Computed values

NiW (Pmm2) | PBEsol | longest Ni–X distance (X = first-shell neighbor): 2.979 Å
SrZrNi4P4 (C2/m), at 6 GPa | PBEsol | longest Ni–X distance (X = first-shell neighbor): 2.314 Å | volumetric change: -3.460 %
orthorhombic PdNiGe<sub>2</sub> (Pmn2<sub>1</sub>, #31), +3% uniaxial strain along [010] | PBE | longest Ni–X distance (X = first-shell neighbor): 3.077 Å
monoclinic PtNi<sub>3</sub>Ge<sub>4</sub> (Pm, #6), +2.25% biaxial strain in the (100) plane | PBEsol | longest Ni–X distance (X = first-shell neighbor): 2.947 Å | perpendicular strain ε<sub>⊥</sub> along the (100) normal: -2.279 %